DFT results

crystal, space group, system, method, remark, result
stannite-type Cu₂HgSiTe₄(100) slab, -, 15.2 Å slab, DFT (PBEsol), -, E_surf 0.53 J m⁻²
Ca₅Mg, P6̄m2, "neutral Mg-on-Ca antisite (site 2 of 3), Mg-rich case, periodic cell with 24 atoms", r2SCAN meta-GGA, -, E_form -0.09 eV
NbMo4, Fmmm, "(010) surface, 9.0 Å film", HISS, -, WF 4.65 eV
SiGeC₃, Cm, -, GFN1-xTB (tight binding), -, V/N 10.6 Å3/atom
WAlO₄, C2/m, "P substituting for O (site 3 of 3), 1 out of 24", PBE0, -, theoretical maximum gap around the Fermi energy 1.854 eV; theoretical gap between the highest occupied and lowest unoccupied levels 1.854 eV; total magnetic moment per cell 1 μB; maximum local spin moment 0.464 μB
NbMo2S5Se, Cm, "sheet, 2 layers", N12, -, density of electronic states g(E) within roughly 0.2 eV on either side of the Fermi level 0.345 states/eV per atom
SbSe, C2/m, "nanosheet, 2-layer stack", r2SCAN+D3(BJ), -, WF 4.76 eV
Ag₁₂CuIn₃, P4/mmm, "neutral Ag vacancy (site 4 of 5), 32-atom supercell, referenced to the pure elements", SG4, doubtful: it includes the strain energy of another functional's geometry, E_form 1.02 eV